DFT results

Mg3 Se4 Zn1 (space group #38) by DD-r2SCANH -> calculated smallest direct gap 4.035 eV
Sn3SiGe4 (space group Pmm2), at 1.5 GPa by DFT-LDA -> calculated band gap 0.0 eV
Ca2WSeO8 (space group I-4) by PET-OMAD-S (machine-learned potential) -> volume 13 Å³/atom
Al2 Nb3 V3 (space group #107) by DFT (r2SCAN) -> density 6.428 g/cm³, mean distance to the nearest neighbour 2.683 Å, lattice constant a 4.550 Å, lattice constant c 12.12 Å, mean distance from V to its 8 nearest neighbours 2.688 Å, mean distance from Nb to its 8 nearest neighbours 2.742 Å
La2 O6 Pb1 Ti1 (space group #14) by SevenNet-l3i5 (machine-learned potential) -> volume 15 Å³/atom
Cu2 Ga2 Mg1 Sc1 (space group #164) by BEEF-vdW -> density of states within about 0.2 eV of the Fermi level 0.467 states/eV per atom
Sc2ZnAl (space group Pmma) by SevenNet-0 (machine-learned potential) -> volume 19 Å³/atom
MoFe2Rh (space group I4/mmm) by DFT-LDA -> density of states within about 0.2 eV of the Fermi level 1.199 states/eV per atom, mean Fermi velocity 3.220 10⁵ m/s, largest spin moment on one atom 0.000 μB
Li1 N2 Ta1 (space group #122) by PET-MAD-S 1.6+D3(BJ) (machine-learned potential) -> elastic constant C44 57.56 GPa, Poisson's ratio (Hill average) 0.284, longitudinal speed of sound in a polycrystal 4.566 km/s, transverse speed of sound in a polycrystal 2.509 km/s, elastic Debye temperature 354.9 K
MnNb2O6 (space group C2/m) by TASK -> mean electron effective mass 1.37 m_e
C1 Si1 Ti2 (space group #123), -1% [100] uniaxial strain by TPSS -> density of states within about 0.2 eV of the Fermi level 0.196 states/eV per atom, mean Fermi velocity 3.589 10⁵ m/s
Si1 Ta1 (space group #109) by DFT (PBEsol) (remark: without LO-TO splitting) -> highest zone-center phonon frequency 394 cm-1